Calculated properties

Bi2Cr2Ca (P-3m1, no. 164)
functional: r²SCAN
volume: 28.1 Å³ per atom

Ga3Ni6MnTa2 (I4/mmm, no. 139)
functional: r²SCAN
remark: the magnetic order is undecided
net moment: 0.39 μB per atom

Nb2CS (Pmmn, no. 59)
functional: the learned potential PET-MAD, at its own relaxed structure and not DFT's
volume in a learned potential, at its own relaxed structure: 14.12 Å³ per atom
formation energy in a learned potential, at its own relaxed structures: -0.864 eV per atom
energy above rivals in a learned potential, at its own relaxed structures: 95 meV per atom

ScTiPt2 (P-1)
functional: r²SCAN
net moment: 0.00 μB per atom

WSbO5 (P21/c, no. 14)
functional: r2SCAN+rVV10
net moment: 0.00 μB per atom

Fe5B12N12Se5 (001) surface (P-1, no. 2)
functional: r²SCAN
ionization potential: 4.70 eV

Mn12Ti12N5 (F-43m, no. 216)
functional: GGA-PBEsol
density: 6.49 g/cm³
energy above competing phases: 76 meV/atom
states at Fermi level: 0.52 per eV per atom

TaMgLaCaO6 (R3, no. 146)
functional: r²SCAN
bulk modulus: 141 GPa